First-principles data

Crystal & Symmetry & Theory & Calculated electronic band gap [eV] \\
\hline
GaIn$_3$N$_4$ & P$\bar{4}$3m & HSE & 0.80 \\